Computed values

At the ωB97M-V/SMD//B3LYP-D4 with no outer waters level, the [ReO3(O2)]⁻ anion in water (roughly trigonal bipyramidal, singlet, ligand bound by 2 O; ligand, in any protonation state: peroxide) shows a lowest Wiberg bond order from Re to the ligand's O of 0.55, a highest Wiberg bond order from Re to the ligand's O of 0.62, a smallest Re–O Wiberg index among the oxo groups of 1.41 and a highest WBI among the Re–oxo bonds of 1.48.